## Bi2ZnNiO6 (P21/c)
r²SCAN+U results
bismuth 6s occupation number per atom: 1.5
DOS-weighted average of E − EF over occupied Bi 6s states: -9.04 eV
bismuth 6p occupation number per atom: 1.2
DOS-weighted average of E − EF over occupied Bi 6p states: -4.68 eV
zinc 3d occupation number per atom: 9.9
DOS-weighted average of E − EF over occupied Zn 3d states: -5.27 eV

## Pd6CuTe (C2/m, No. 12)
r2SCAN meta-GGA results
optical dielectric constant (real part, 633 nm): -9.9
absorptive part ε2 of the complex permittivity for 633 nm light: 21